Calculated properties

Calculations on substitutional S (SC) in diamond (carbon) (charge +1, spin 1/2, about C3v symmetry, nucleus: C with 4 C at 1.53 to 1.54 Å, 3.82 Å from the atom with the most spin, mean of 3 alike) with PBEsol on HSE06 geometries yield an isotropic ¹³C hyperfine coupling a of 17.5 MHz, an axial ¹³C hyperfine coupling b (A∥ = a + 2b) of 1.23 MHz and a net spin on the atom (in its Voronoi cell) of 0.011 electrons.
With PBEsol on HSE06 geometries, we obtain for the Mg–Mg complex (MgSi–MgSi) in 4H-silicon carbide (4H polytype, charge +1, spin 5/2, on the hexagonal site of Si and the quasi-cubic site of Si, about Cs symmetry, nucleus: C with 4 Si at 1.88 to 1.89 Å, 5.58 Å from the atom with the most spin, mean of 2 alike) (remark: not a gapped ground state in this method) an isotropic ¹³C hyperfine coupling a of 1.86 MHz, an axial ¹³C hyperfine coupling b (A∥ = a + 2b) of 1.72 MHz and a net spin on the atom (in its Voronoi cell) of 0.100 electrons.
Calculations on C on Al's site next to Zn on Al's site in alpha-Al2O3 (R-3c) (charge +2, spin 1, about C1 symmetry, nucleus: C with 3 O at 1.28 to 1.30 Å, part of the defect, 2.81 Å from the atom with the most spin) with HSE06 yield an isotropic ¹³C hyperfine coupling a of -0.05 MHz, an axial ¹³C hyperfine coupling b (A∥ = a + 2b) of 0.53 MHz and a net spin on the atom (in its Voronoi cell) of 0.001 electrons.